Calculated properties

hybrid DFT (HSE06) predicts that BaAlSiN3 (P21) has a crystal density of 5.130 g/cc, an average nearest-neighbor distance of 1.928 Å, an a-axis lattice constant of 5.747 Å, a lattice constant b of 5.223 Å, a lattice parameter c of 5.755 Å and a ∠(a, c) of the conventional cell of 118.5 degrees.